| formula | space group | method | result |
|---|---|---|---|
| Pd8Ge2Bi | No. 12 | r2SCAN | ε_2^inter(3 eV) 11; ε_2^inter(5 eV) 6.3 |
| Hf4GeC2Bi | No. 187 | r2SCAN | Ge-site V_zz -19.5 ×10²¹ V/m²; (V_xx − V_yy)/V_zz at the Ge site 0.00; Ge quadrupolar coupling magnitude 92.3 MHz; highest Ge NQR frequency 15.4 MHz; C-site V_zz 0.16 ×10²¹ V/m²; (V_xx − V_yy)/V_zz at the C site 0.00 |
| Ca5Bi2As | No. 62 | r2SCAN+rVV10 | average Bader charge of Ca 1.33 e; average Bader charge of Bi -2.09 e; average Bader charge of As -2.15 e |
| Cu3(PO4)2 | P21/c | r2SCAN+U | magnetic moment per atom 0.00 Bohr magnetons per atom |
| MnNi6Ga | No. 123 | r2SCAN | magnetic moment per atom 0.82 Bohr magnetons per atom |
| LaMg5Rh2 | No. 71 | r2SCAN | elastic stiffness constant C44 15.9 GPa; elastic stiffness constant C55 23.1 GPa; elastic stiffness constant C66 45.1 GPa |
| V2Rh2Au | No. 127 | r2SCAN | g(E_F) 0.77 per eV per atom |
| Mn3(PO4)2 | P21/c | r2SCAN+U | magnetic moment per atom 0.00 Bohr magnetons per atom |
| CaLaN | P3m1 | r2SCAN+rVV10 | La quadrupolar coupling magnitude 74.4 MHz; highest La NQR frequency 15.9 MHz; N-site V_zz 0.92 ×10²¹ V/m²; (V_xx − V_yy)/V_zz at the N site 0.00; N quadrupolar coupling magnitude 0.454 MHz; highest N NQR frequency 0.341 MHz |
| SrCeO2I | No. 63 | HSE06 | theoretical VBM–CBM gap 2.36 eV |
| CaFeP | No. 129 | r2SCAN+rVV10 | Ca-site V_zz -0.10 ×10²¹ V/m²; (V_xx − V_yy)/V_zz at the Ca site 0.00; Ca quadrupolar coupling magnitude 0.099 MHz; highest Ca NQR frequency 0.021 MHz; Fe-site V_zz -0.76 ×10²¹ V/m²; (V_xx − V_yy)/V_zz at the Fe site 0.00 |
| BaYS2F | No. 123 | r2SCAN+rVV10 shifted to the HSE06 gap | direct absorption edge (α = 1 μm⁻¹) 3.23 eV; theoretical energy difference ΔE (absorption onset minus band gap) 0.37 eV; direct absorption edge (α = 10 μm⁻¹) 3.94 eV; absorption coefficient at 589 nm from direct transitions 0.00 per μm; ideal solar cell efficiency for a 0.5 μm thick absorber with direct absorption only 2.2 % |